First-principles data

LC-ωPBE-D3(BJ)/SMD//B3LYP-D4 run on cleavage of the Si–N bond by aqueous F⁻ in the SiF3-NHCH3 cluster model of SiCN, explicit solvation by 3 further H2O, 1 mol dm⁻³ etchant, by an associative mechanism (remark: this method missed its lab check; the change with temperature is unreliable; ωB97M-V's Si-N barriers are far below those from measured etch rates) finished: common logarithm of the transition-state theory (TST) rate per bond per second in 1 molar etchant at 80 °C = 5.6